First-principles data

tetragonal ordered TlGeCl1.5Br1.5 (space group P-4m2) | GGA-PBEsol | V/N: 29.1 Å^3/atom
trigonal C8Si7Zr (space group P3m1) | GGA-PBEsol | calculated Eg: 0.81 eV
In2GeSiO7 (space group Cm) | MACE-MPA-0 (machine-learned potential) | G_Hill: 51.88 GPa | E_VRH: 137.3 GPa | Poisson's ratio (Voigt–Reuss–Hill average): 0.323 | longitudinal sound velocity vl (polycrystalline): 6.202 km/s | polycrystalline transverse sound velocity: 3.172 km/s | elastic Debye temperature θD: 450.5 K
monoclinic AlN3Sc2 (space group C2/m), ordered C2/m structure with 44% unlike-atom pairs | DFT-LDA | enthalpy of formation: -2.26 eV/atom
AlB5P6 (space group P-62m), at 2 GPa | PBE+D3(BJ) | volume strain εV: -5.456 %
AuScSe2 (space group P3m1), +2.4% biaxial strain in the (11-20) plane | DFT-LDA | calculated Eg: 0.00 eV
trigonal Br2CaH12O6 (space group P321), uniaxially strained by +1% along [0001] | GGA-PBE | electron effective mass: 0.41 m_e
calcite-type CMnO3 | PBEsol+U | net magnetic moment μ: 0.00 Bohr magnetons per atom
rhombohedral ordered Mg0.5Zn0.5GeO3 (space group R3) | rigid-ion Morse (force field) (remark: without LO-TO splitting) | maximum zone-center phonon frequency (no LO-TO splitting): 865 cm⁻¹
orthorhombic BiLiS2 (space group Amm2) | vdW-DF-C09 | calculated direct gap Eg,dir: 1.359 eV
InGaS2 (space group R3m) | PET-OMAD-S+D3(BJ) (machine-learned potential) | softest optical mode frequency at q = 0 (negative if unstable): 45.40 cm⁻¹
orthorhombic Cs2HgS2 (space group Pbam), under biaxial strain of +2.4% in the (010) plane, other dimensions fixed | GGA-PBEsol | electron effective mass: 0.51 m_e